{"formula": "4H-silicon carbide", "case": "substitutional fluorine on the carbon site (F_{C}), 4H structure at 300 K, F displaced from the hexagonal carbon site on relaxation, defect charge -1, 1×10²⁰ defects per cm³, relaxation time approximation excluding scattering by free carriers", "xc": "PBEsol (partly with r²SCAN force constants) + T-matrix and Boltzmann transport", "remark": "the same calculation in r2SCAN missed its lab check on dopants that give free carriers; the defect's scattering is probably a little low; from a small supercell, whose images affect the defect strongly", "ν at 50% cumulative κL [THz]": 2.3, "mean free path below which phonons carry 50% of the heat [nm]": 2300}
{"formula": "alpha-Ga2O3", "sg": "R-3c", "case": "300 K, relaxation-time approximation", "xc": "HSE06 (partly with r²SCAN force constants) + Boltzmann transport (3- and 4-phonon and isotope scattering)", "ν at 10% cumulative κL [THz]": 1.0, "ν at 50% cumulative κL [THz]": 2.6, "ν at 90% cumulative κL [THz]": 7.2}
{"formula": "baddeleyite-type hafnium oxide", "case": "substitutional calcium on the hafnium site (Ca_{Hf}), defect charge -2, conc. 1E20 cm-3, temp. 300 K, relaxation-time approx., w/o free-carrier scattering", "xc": "PBEsol (partly with r²SCAN force constants) + T-matrix and Boltzmann transport", "remark": "the same calculation in r2SCAN missed its lab check on dopants that give free carriers; the defect's scattering is probably a little low; the host's anharmonic force constants fit less well than usual", "ν at 50% cumulative κL [THz]": 2.1, "mean free path below which phonons carry 50% of the heat [nm]": 43}
{"formula": "3C-gallium phosphide", "case": "substitutional zirconium on the gallium site (Zr_{Ga}), defect charge +1, conc. 1E20 cm-3, temp. 300 K, relaxation-time approx., w/o free-carrier scattering", "xc": "HSE06 (partly with r²SCAN force constants) + T-matrix and Boltzmann transport", "remark": "the same calculation in r2SCAN missed its lab check on dopants that give free carriers; the defect's scattering is probably a little low; from a small supercell, whose images affect the defect strongly", "ν at 50% cumulative κL [THz]": 1.4, "mean free path below which phonons carry 50% of the heat [nm]": 520}
{"formula": "cubic diamond (carbon)", "case": "arsenic at a substitutional site (As_{C}), defect charge +1, conc. 1E20 cm-3, temp. 300 K, relaxation-time approx., w/o free-carrier scattering", "xc": "PBEsol (partly with r²SCAN force constants) + T-matrix and Boltzmann transport", "remark": "the same calculation in r2SCAN missed its lab check on dopants that give free carriers; from a small supercell, whose images affect the defect strongly", "ν at 50% cumulative κL [THz]": 7.7, "mean free path below which phonons carry 50% of the heat [nm]": 190}
{"formula": "sapphire (alumina)", "case": "sodium in an interstitial position (Na_{i}), defect charge +1, conc. 1E20 cm-3, temp. 300 K, relaxation-time approx., w/o free-carrier scattering", "xc": "PBEsol (partly with r²SCAN force constants) + T-matrix and Boltzmann transport", "remark": "the same calculation in r2SCAN missed its lab check on dopants that give free carriers; the defect's scattering is probably a little low", "ν at 50% cumulative κL [THz]": 4.3, "mean free path below which phonons carry 50% of the heat [nm]": 61}
{"formula": "alpha-gallium nitride", "case": "substitutional molybdenum on the gallium site (Mo_{Ga}), defect charge +3, conc. 1E20 cm-3, temp. 300 K, relaxation-time approx., w/o free-carrier scattering", "xc": "PBEsol (partly with r²SCAN force constants) + T-matrix and Boltzmann transport", "remark": "the same calculation in r2SCAN missed its lab check on dopants that give free carriers; the defect's scattering is probably a little low; from a small supercell, whose images affect the defect strongly", "ν at 50% cumulative κL [THz]": 2.0, "mean free path below which phonons carry 50% of the heat [nm]": 920}
{"formula": "BN", "sg": "F-43m", "case": "Fe on B's site, charge +1, no free-carrier scattering, 1e20 defects/cm³, 300 K, relaxation-time approximation", "xc": "PBEsol (partly with r²SCAN force constants) + T-matrix and Boltzmann transport", "remark": "the same calculation in r2SCAN missed its lab check on dopants that give free carriers; the defect's scattering is probably a little low; from a small supercell, whose images affect the defect strongly", "ν at 50% cumulative κL [THz]": 11, "mean free path below which phonons carry 50% of the heat [nm]": 110}